Calculated properties

SevenNet-0 (machine-learned potential) gives a sheet of TiVO4 (+0.8% biaxial strain in its plane) a ΔE vs. the undeformed cell of 1.504 meV/atom and a mean in-plane stress (σxx + σyy)/2 (negative in compression) of 1.149 N/m.